First-principles data

Hf6TeSe3 in Amm2 by HSE (remark: doubtful: it includes the strain energy of another functional's geometry) -> E_form -0.97 eV per atom
ordered ScSi₀.₅Ge₀.₅ in Amm2, [010]–[001] shear strain: +3.38% by HSE (remark: without LO-TO splitting) -> maximum zone-center phonon frequency (no LO-TO splitting) 339 1/cm
InGaAlP₃ in Cc by r²SCAN -> static dielectric constant κ 11.2
TiTa₃Nb₂C₆ in P3m1 by GGA-PBEsol -> bulk modulus K 322 GPa